DFT results

According to DFT (PBE), HfTi$_{2}$GeO$_{8}$ (Imm2) (at the lattice parameters of HfSn$_{2}$GeO$_{8}$) has an electron effective mass m* of 0.82 m_e.
According to PET-OMat-S (machine-learned potential), BeSc2P2Te (P-6m2) (on the lattice of BeSc2P2Se) has a lowest Γ-point phonon frequency excluding acoustic modes (imaginary reported as negative) of 55.21 1/cm.